Crystal	System	Functional	Remark	Shortest Ru–Ru bond length [Å]	max. Ru-Ru bond distance [Å]	Length of the shortest ruthenium–carbon bond to the adsorbate [Å]	Longest Ru–C bond length to the adsorbate [Å]
Ru(0001), with a quarter layer of O in hcp hollows (2×2)	surface Ru atom (bonded to 9 Ru, and to 2 C of the adsorbate; 1.1 Å below the adsorbate-free surface's top heavy atom; one of 2 alike) beside the adsorbed product of the step RuCp2 → Ru(C5H5)* + C5H5*, coverage 0.99 per nm²	r2SCAN+rVV10	the product may have lower forms	2.60	2.77	2.26	2.40